DFT results

Compound  Symmetry  Theory  Result
orthorhombic Fe3IrP2  No. 26  r²SCAN  ρλ along the worst axis 122 ×10⁻¹⁶ Ω m²
rhombohedral AgMn3(BO3)4  No. 155  HSE  calculated E_g (one spin channel) 3.63 eV
KNbOI4  C2  r²SCAN+rVV10 shifted to the HSE06 gap  calculated absorption edge offset above E_g 0.32 eV; E_onset (direct absorption, α = 10/μm) 1.92 eV; direct optical absorption coefficient α at λ = 589 nm 20 per μm; ideal solar cell efficiency for a 0.5 μm thick absorber with direct absorption only 22.7 %
monoclinic TlSrO2Br  No. 11  r²SCAN+rVV10  energy offset between the first and second valence bands 0.00 eV
Ba4GdSbO8  Cmmm  r²SCAN  magnitude of the spin contribution to the gadolinium magnetic moment in the presence of SOC 6.80 μB; net spin moment μ_S from a spin-orbit calculation 6.97 μB per formula unit
tetragonal cesium monouranate (Cs2UO4)  No. 139  r²SCAN  elastic stiffness constant C11 138 GPa; elastic stiffness constant C12 28.0 GPa; elastic stiffness constant C13 20.9 GPa; elastic stiffness constant C33 52.7 GPa; elastic stiffness constant C44 11.5 GPa; elastic stiffness constant C66 38.1 GPa
tetragonal AgZnSn  No. 139  r²SCAN  L* 90; color coordinate a* 1; yellowness (b*) -1; C* value in CIELAB color space 1
orthorhombic VPd3Pt  No. 63  r²SCAN  calculated electronic band gap 0.00 eV